Calculated properties

At the r2SCAN level, Cu₄Pd₅W (No. 123) shows a W 5d orbital occupancy per atom of 4.9, a W 5d-band center vs. E_F (occupied states) of -2.92 eV, a Pd 4d orbital occupancy per atom of 9.4, a Pd 4d-band center vs. E_F (occupied states) of -2.96 eV, a Cu 3d orbital occupancy per atom of 9.8 and a Cu 3d-band center vs. E_F (occupied states) of -2.14 eV.
According to r2SCAN+rVV10, SbSc₅Te₄ (No. 87) has a Te 5s orbital occupancy per atom of 1.7, a Te 5s-band center vs. E_F (occupied states) of -12.89 eV, a Te 5p orbital occupancy per atom of 4.7 and a Te 5p-band center vs. E_F (occupied states) of -4.57 eV.
According to r2SCAN, C₂LaO₆Rb (No. 15) has a Rb 4p orbital occupancy per atom of 6.0, a Rb 4p-band center vs. VBM (occupied states) of -8.72 eV, a La 5d orbital occupancy per atom of 1.1, a La 5d-band center vs. VBM (occupied states) of -3.83 eV, a La 4f orbital occupancy per atom of 0.2 and a La 4f-band center vs. VBM (occupied states) of -2.26 eV.
At the r2SCAN level, C₃Ge₃Sc₄Ti₂ (No. 15) shows a Sc 3d orbital occupancy per atom of 1.8, a Ti 3d orbital occupancy per atom of 2.8, a Ti 3d-band center vs. E_F (occupied states) of -2.47 eV, a Ge 4s orbital occupancy per atom of 1.5, a Ge 4s-band center vs. E_F (occupied states) of -8.39 eV and a Ge 4p orbital occupancy per atom of 3.0.
According to r2SCAN+U, In₂NiO₆Pb (No. 146) has a Pb 6s orbital occupancy per atom of 0.9, a Pb 6s-band center vs. VBM (occupied states) of -7.17 eV, a Pb 6p orbital occupancy per atom of 0.9, a Pb 6p-band center vs. VBM (occupied states) of -3.53 eV, a Ni 3d orbital occupancy per atom of 8.2 and a Ni 3d-band center vs. VBM (occupied states) of -2.32 eV.
At the r2SCAN level, BCoTa (No. 59) shows a Ta 5d orbital occupancy per atom of 3.9, a Ta 5d-band center vs. E_F (occupied states) of -3.41 eV, a Co 3d orbital occupancy per atom of 7.8, a Co 3d-band center vs. E_F (occupied states) of -2.57 eV, a B 2p orbital occupancy per atom of 2.8 and a B 2p-band center vs. E_F (occupied states) of -3.98 eV.
According to r2SCAN, Cu₄InSn₃Sr₂ (No. 115) has a Cu 3d orbital occupancy per atom of 9.8, a Cu 3d-band center vs. E_F (occupied states) of -3.14 eV, an In 5s orbital occupancy per atom of 1.4, an In 5s-band center vs. E_F (occupied states) of -5.52 eV, an In 5p orbital occupancy per atom of 2.5 and an In 5p-band center vs. E_F (occupied states) of -2.81 eV.
At the r2SCAN level, ScPd9Bi2 (P4/mmm) shows a Bi 6p orbital occupancy per atom of 3.0 and a Bi 6p-band center vs. E_F (occupied states) of -4.77 eV.